First-principles data

Q: What does r2SCAN+rVV10 give for one triplet O2 molecule in glassy La2Si2O7 (remark: not checked against measurements; a learned potential made the glass; the search can miss sites where the gas takes an electron or reacts; in some cells one of the path's saddles is unconfirmed, so the barrier may be too low, or a lower path may be missing, or the barrier is only a lower bound for its path)?
A: The median activation energy of permeability for 5 model cells (peak of the lowest-barrier path across the glass, gas-phase reference) is 1.76 eV, the E_perm incl. ZPE (top of easiest path through the glass vs. free gas, median of 5 cells) is 1.82 eV, the median Ea for diffusion (highest transition state on the easiest route through the glass vs. the most stable site, n = 5 cells) is 1.73 eV and the diffusion activation barrier ED with zero-point vibrational energy (deepest well to the highest point on the easiest path through the amorphous matrix, median for 5 cells) is 1.72 eV.

Task: estimate the HSE06//r2SCAN+rVV10 result for the reaction O(surface) + H2S(g) → S(surface) + H2O(g) on pristine m-WO3(001) after substitution of S for 5.5 O/nm² (1.08 nm² cell) (remark: not checked against measurements).
Answer: average reaction energy from zero to this coverage 0.36 eV and mean ΔE_rxn from 3.7 nm⁻² up to this coverage 0.81 eV

Q: What does r2SCAN-D4//ωB97X-D3(BJ) give for SiBr4 + SiCl4 → SiBr3Cl + SiBrCl3 (gas-phase ligand exchange) (remark: not checked against measurements)?
A: The H(products) − H(reactants) at 298 K is 1.3 kJ/mol.

Q: What does transition-state theory with Eckart tunneling on r2SCAN-D4//ωB97X-D3(BJ) give for the protolytic elimination of CH4 from B(CH3)3 + N2H4 to form B(CH3)2(NHNH2) in the gas phase (remark: the same calculation in ωB97M-V missed its lab check on rates)?
A: The log10 of the high-pressure-limit rate constant (cm³ molecule⁻¹ s⁻¹) at 100 °C is -24.4, the log10 of the high-pressure-limit rate constant (cm³ molecule⁻¹ s⁻¹) at 200 °C is -22.4, the log10 of the high-pressure-limit rate constant (cm³ molecule⁻¹ s⁻¹) at 300 °C is -21.0 and the log10 of the high-pressure-limit rate constant (cm³ molecule⁻¹ s⁻¹) at 400 °C is -19.9.